Compound & Symmetry & Theory & Result \\
\hline
C$_{3}$H$_{8}$CuN$_{2}$O$_{4}$ & P2$_{1}$/c & r2SCAN+rVV10 & formation energy relative to the convex hull 406 meV/atom; cohesive energy E$_{c}$ 4.07 eV/atom; density 2.18 g/cm^3 \\
CrNpOS2 & C2/m & r2SCAN & elastic tensor component C$_{11}$ 172 GPa; elastic tensor component C$_{12}$ 74.4 GPa; elastic tensor component C$_{13}$ 66.2 GPa; elastic tensor component C$_{22}$ 200 GPa; elastic tensor component C$_{23}$ 72.4 GPa; elastic tensor component C$_{33}$ 213 GPa \\
Ba2AgO2F2 & I4/mmm & r2SCAN & mean atoms-in-molecules (AIM) basin volume for Ag 20.1 Å³; mean atoms-in-molecules (AIM) basin volume for Ba 23.3 Å³; mean atoms-in-molecules (AIM) basin volume for O 13.6 Å³; mean atoms-in-molecules (AIM) basin volume for F 16.0 Å³ \\
BrHSU & R3m & r2SCAN+rVV10 & electron effective mass in the ab plane 4.1 mₑ \\